First-principles data

compound; symmetry; system; functional; remark; calculated bandgap energy [eV]; observed
rutile GeO2; P42/mnm; -; DFT (LDA); -; 1.58; band gap = 4.68 eV (rutile)
Pb₂SnO₃; P2₁/m; -1.2% uniaxial strain along [100]; HSE06@PBE; -; 0.99; -
Rb2CsScF6; I4/m; +1.2% biaxial strain in the (110) plane; DFT-HSE06; -; 7.99; -
W₃MoS₈; -; isolated sheet, +2% uniaxial strain in its plane, at right angles to a shortest lattice vector; DFT-PBEsol; -; 1.76; -
CaCu₃Ti₄O₁₂; Im3̄; +1.5% biaxial strain in the (111) plane; DFT (LDA); -; 0.00; unstrained CaCu3Ti4O12 (Im-3): band gap = 1.27 eV (indirect)
Zr2HfCN2; I4/mmm; -; DFT-PBEsol; -; 0.00; -
LiZnPTe₄; I4̄; -; DFT-PBEsol; -; 0.37; -
CdMnO₂; R3̄m; -; DFT (LDA); -; 0.00; -
GeSi₂N₄; Pm; -3% uniaxial strain along [001]; HSE06@PBE; -; 5.00; -
LiAlO2; Pna21; -; r2SCAN0; -; 8.01; -
MnCoTe₂; P3̄m1; -; DFT-PBEsol; doubtful: it relaxed to a cell whose proportions differ from the given one's by over 8%; 0.00; -
Al₄Se₃S; P3m1; +1.6% biaxial strain in the (0001) plane, other dimensions held; LAK; -; 1.81; -